According to DFT-PBE, CsPbCl3 [I4/mcm] has a density of 4.041 g/cm³, a mean distance to the nearest neighbour of 3.035 Å, a lattice constant a of 7.959 Å, a lattice constant c of 11.59 Å and a shortest distance from Pb to another atom of 2.891 Å. In the lab, CsPbCl3 (cubic perovskite, Pm-3m) shows a density of 4.168 g/cm³ (323 K, X-ray density).